clean (110) surface of tungsten, reaction Hf(NMe2)4 → C8H23HfN4* + H* (by C-H scission; Hf(NMe2)4 = tetrakis(dimethylamido)hafnium) at a full inhibitor layer of butanethiol (bound by BuSH → C4H9* + S* + ½ H2; 2.7 per nm²), surface cell area 1.48 nm²
functional: r2SCAN+rVV10
Bader partial charge on the reacting W atom in the transition-state structure: 0.30 e
Bader partial charge on the reacting C atom in the transition-state structure: 0.53 e
Bader partial charge on the reacting H atom in the transition-state structure: -0.27 e